GaAl3Sb3As (Pmm2) by revTPSS => calculated band gap 0.7 eV
RuPt3 (P4/mmm) by PBEsol => C33 421.8 GPa, C44 131.4 GPa, Poisson's ratio (Voigt–Reuss–Hill average) 0.325, v_L (polycrystal) 4.858 km/s, shear sound speed (polycrystalline) 2.474 km/s, Debye temperature from elastic constants 337.8 K
hexagonal ordered Zr0.5Ti0.5As (#187) by PBEsol => C33 215.1 GPa, C44 123.3 GPa, Poisson's ratio (Voigt–Reuss–Hill average) 0.262, v_L (polycrystal) 5.893 km/s, shear sound speed (polycrystalline) 3.347 km/s, Debye temperature from elastic constants 420.3 K
tetragonal Cu2AgAsTe4 (#121), under biaxial strain of -0.8% in the (001) plane by r2SCAN (remark: without LO-TO splitting) => maximum zone-center phonon frequency (no LO-TO splitting) 196 cm⁻¹
ScRhAu2 (P4/mmm), +3% uniaxial strain along [110] by PET-MAD-S 1.6 (machine-learned potential) => lowest Γ-point phonon frequency excluding acoustic modes (imaginary reported as negative) 88.96 cm⁻¹
tetragonal ZnPbCd2Se4 (#121) by B1WC => calculated band gap 1.7 eV
tetragonal HfSc2Zn (#123) by PBEsol => C13 63.59 GPa, C33 110.3 GPa, C44 62.87 GPa, intraband plasma frequency ω_p (isotropic average) 2.921 eV, ħω_p,ab 3.193 eV, intraband plasma frequency ω_p (E ∥ c) 2.281 eV
SrHg2In2 (I4/mmm) by r2SCAN+rVV10 => mean density of states in a window of roughly ±0.2 eV centred on E_F 0.345 states/eV per atom
tetragonal Cu2Zr2GeSiP2 (#115) by LDA => mean density of states in a window of roughly ±0.2 eV centred on E_F 0.154 states/eV per atom
trigonal Ge4S2Se5Te (#156) by rVV10 => cell volume per atom 24 Å³/atom
trigonal Sr3N2 (tristrontium dinitride) (#164) by HSE06 => lowest Γ-point phonon frequency excluding acoustic modes (imaginary reported as negative) 65.00 cm⁻¹
orthorhombic Ta2Hf2CN3 (#47) by PET-MAD-S 1.6 (machine-learned potential) => shear modulus (VRH average) 120.0 GPa, Young's modulus E in the Hill approximation 309.4 GPa, Poisson's ratio (Voigt–Reuss–Hill average) 0.290, v_L (polycrystal) 5.356 km/s, shear sound speed (polycrystalline) 2.915 km/s, Debye temperature from elastic constants 430.6 K
monoclinic SbNO (#9) by HSE06 => lowest Γ-point phonon frequency excluding acoustic modes (imaginary reported as negative) 123.8 cm⁻¹
TiNb3B4 (Pmm2) by PBEsol => cell volume per atom 11 Å³/atom
tetragonal Sn3CuLa (#107) by HSE06 => calculated band gap 0.0 eV
CaNiAsN (P4/nmm) by PBEsol => formation energy -0.7 eV/atom
Sn2ZrS3Te3 (P3m1) by v2-sregTM => mean density of states in a window of roughly ±0.2 eV centred on E_F 0.295 states/eV per atom
Zn2Hg4Se5Te (P3m1), +3% biaxial strain in the (10-10) plane by r2SCAN => lowest Γ-point phonon frequency excluding acoustic modes (imaginary reported as negative) 17.56 cm⁻¹
ZrAgZn (P-6m2) by r2SCAN => mean density of states in a window of roughly ±0.2 eV centred on E_F 0.540 states/eV per atom, Fermi velocity averaged over the Fermi surface 4.335 10⁵ m/s
triclinic Mg6SO3Se2 (#1), under biaxial strain of +1% in the (100) plane by r2SCAN => unit cell dimension a 6.158 Å, b lattice parameter 6.280 Å, c 6.478 Å, crystal density 3.030 g/cm3, average nearest-neighbor distance ⟨d_NN⟩ 2.120 Å, shortest Mg nearest-neighbour distance 1.963 Å
orthorhombic ZnCdBe2Se4 (#38) by rMGGAC => electron effective mass 0.24 m₀
zircon-type lutetium vanadate, under biaxial strain of +2.4% in the (001) plane by r2SCAN => strain energy per atom 11.64 meV atom⁻¹, half-trace of the in-plane stress tensor (compression negative) 5.750 GPa
RbAuF4 (Immm) by r2SCAN (remark: doubtful: two programs disagree under PBEsol) => average nearest-neighbor distance ⟨d_NN⟩ 2.076 Å, unit cell dimension a 5.196 Å
orthorhombic AlB2PAs2 (#44), uniaxial [010] strain of +2% by PET-OMat-S (machine-learned potential) => cell volume per atom 16 Å³/atom